Simulation summary

crystal	symmetry	functional	polycrystalline shear modulus in the Voigt-Reuss-Hill approximation [GPa]	E_Hill [GPa]	single-crystal elastic constant C11 [GPa]	single-crystal elastic constant C12 [GPa]	single-crystal elastic constant C13 [GPa]	single-crystal elastic constant C33 [GPa]
Pt4Au3	R-3m	EAM (force field)	35.12	99.46	290.2	192.8	157.2	217.9
Ti3Fe4Ga	P4/mmm	MACE-MPA-0 (machine-learned potential)	101.4	253.6	293.1	106.0	96.14	342.3